We ran GGA-PBEsol on Nb3Ru4In [R-3m] and found that its lattice constant a is 4.445 Å, its lattice constant c is 21.87 Å, its mass per unit volume is 10.62 g/cc and its average nearest-neighbor distance ⟨d_NN⟩ is 2.679 Å.
We ran HSE06 on Sr2TaNbN2O4 [#103] (at 7.5 GPa) and found that its lattice constant a is 5.508 Å, its lattice constant c is 8.319 Å, its mass per unit volume is 7.121 g/cc, its average nearest-neighbor distance ⟨d_NN⟩ is 2.040 Å, its minimum distance from N to its nearest neighbors is 1.818 Å and its longest N bond length in the first coordination shell is 1.876 Å.